Computed values

Calculations on intermetallic HfWPt₄ (Pmmm, No. 47) with r2SCAN-L yield an electronic DOS in a window of about ±0.2 eV centered on the Fermi energy of 0.502 states/eV per atom.